DFT results

crystal & space group & functional & G$_{VRH}$ [GPa] & Young's modulus E in the Hill approximation [GPa] & Poisson's ratio (Voigt–Reuss–Hill average) & estimated Vickers hardness (empirical correlation) [GPa] & longitudinal sound velocity v$_l$ (polycrystalline) [km/s] & shear sound speed (polycrystalline) [km/s] \\
\hline
In2Ga2As3Sb & Pm & PET-MAD-S 1.6 (machine-learned potential) & 29.00 & 73.79 & 0.272 & 4.379 & 4.107 & 2.298 \\